{"formula": "Hf1 Mn2 Te6 Tl3", "sg": "C2/m, no. 12", "xc": "r2SCAN+rVV10", "Mn-site μ_spin magnitude (incl. SOC) [Bohr magnetons]": 4.37, "total spin magnetization with SOC [μB per formula unit]": 9.28}
{"formula": "La1 Pd6 Pt6", "sg": "Immm, no. 71", "xc": "r2SCAN", "EFG V_zz (La) [×10²¹ V/m²]": 1.51, "EFG asymmetry parameter η at the La site": 0.14, "magnitude of C_Q(La) [MHz]": 7.51, "highest-frequency La NQR line [MHz]": 1.61}